Compound, Space group, Functional, Result
ScRhIrSn, I4̄m2, r²SCAN, absorptive part ε_2 of the interband dielectric function averaged from 800 to 2500 nm 13
Sr₂CuAgN, P4/mmm, r²SCAN, absorptive part ε_2 of the interband dielectric function averaged from 800 to 2500 nm 6.4
Na₂UF₈, I4/mmm, r²SCAN, electric field gradient V_zz at F 8.13 ×10²¹ V/m²; F quadrupolar asymmetry parameter η_Q 0.15
BaGa₃Cr₉O₁₉, P6₃mc, r2SCAN+U, distance between the nearest gallium and oxygen atoms 1.84 Å; distance between the nearest chromium and oxygen atoms 1.91 Å; distance between the nearest barium and oxygen atoms 2.81 Å
La3Y2Mg3, Immm, r²SCAN, mean La Bader volume 33.3 Å³; mean Y Bader volume 30.9 Å³; mean Mg Bader volume 30.7 Å³
TiFeIrGa, F4̄3m, r²SCAN, second-order elastic constant C11 336 GPa; second-order elastic constant C12 133 GPa; second-order elastic constant C44 135 GPa
SrCdTc₂O₈, I4̄, r²SCAN, in-plane electron effective mass m*_ab 2.1 m_0; c-axis electron effective mass 0.70 m_0
MgCr2O4, Cmcm, r2SCAN+U, effective mass of electrons along the crystallographic a axis 1.5 m_0; conduction-band effective mass along b 5.2 m_0; c-axis electron effective mass 5.2 m_0
AlNb₄Te₈, R3m, r2SCAN+rVV10, J_s 0.033 T
Y6CP2Se3, C2/m, r²SCAN, V/N 22.4 Å³/atom
RbScCl4, Pbcn, r2SCAN+rVV10, formation energy per atom -2.46 eV/atom
FeCo₄, I4/m, r²SCAN, imaginary part of the interband dielectric function at 3 eV 19; imaginary part of the interband dielectric function at 5 eV 4.4
Y₅Ni₂Au, I4/mcm, r²SCAN, occupation n_4d per Y atom 2.1; occupied Y 4d band center relative to the Fermi level -1.74 eV; occupation n_3d per Ni atom 8.9; occupied Ni 3d band center relative to the Fermi level -2.06 eV; occupation n_5d per Au atom 9.6; occupied Au 5d band center relative to the Fermi level -4.96 eV
CuCoF₅, Immm, r2SCAN+U, distance between the nearest cobalt and fluorine atoms 1.77 Å; distance between the nearest copper and fluorine atoms 1.79 Å
Ca₃Ag₂Zn, Cmmm, r²SCAN, reflectance (λ = 450 nm) 48 %; reflectance (λ = 550 nm) 51 %; reflectance (λ = 633 nm) 57 %; reflectance (λ = 650 nm) 59 %
CoMnGaO₄, P4₁22, HSE, max abs(m) in Mn atomic spheres 3.35 μB; max abs(m) in Co atomic spheres 2.51 μB